{"compound": "GdPd2In", "space_group": "Fm-3m", "system": "(110) slab, 4.8 Å thick layer", "method": "PBEsol", "spin polarisation near the Fermi level [%]": -53.48, "largest spin moment on one atom [μB]": 6.904}
{"compound": "V5S8", "space_group": "C2/m", "system": "Mn at the vanadium position (Mn_V) (site 3 of 3), 1 of 10 replaced", "method": "r2SCAN", "spin polarisation near the Fermi level [%]": 85.28, "net spin moment of the cell [μB]": 20, "largest spin moment on one atom [μB]": 3.460}
{"compound": "RhPt3", "space_group": "I4/mmm", "system": "Fe at the Rh position (Fe_Rh), 1 of 8 replaced", "method": "r2SCAN", "spin polarisation near the Fermi level [%]": -0.61, "largest spin moment on one atom [μB]": 3.549}
{"compound": "Co4ZnGa3", "space_group": "P4/mmm", "system": "neutral Co vacancy (next to 8 Ga), 32-atom cell", "method": "r2SCAN", "remark": "doubtful", "spin polarisation near the Fermi level [%]": -0.86, "net spin moment of the cell [μB]": 0.409, "largest spin moment on one atom [μB]": 1.070}
{"compound": "CoCu5Al4", "space_group": "C2/m", "system": "(010) slab, 7.9 Å thick layer", "method": "PBEsol", "remark": "doubtful", "spin polarisation near the Fermi level [%]": -17.01}
{"compound": "MnCo2Ge", "space_group": "Fm-3m", "system": "Re substituting for Mn, 1 in 8", "method": "SOGGA", "remark": "doubtful: the average over energy may be far from the value at the Fermi level itself, and can even change the other way", "spin polarisation near the Fermi level [%]": 47.69}
{"compound": "Ag2MnAlS4", "space_group": "I-4", "system": "neutral Ag vacancy (site 2 of 2), 32-atom cell", "method": "LDA", "spin polarisation near the Fermi level [%]": 92.90, "net spin moment of the cell [μB]": 15, "largest spin moment on one atom [μB]": 4.051}
{"compound": "EuCdSn", "space_group": "P6_3mc", "method": "v2-sregTM", "spin polarisation near the Fermi level [%]": 95.17, "largest spin moment on one atom [μB]": 6.535}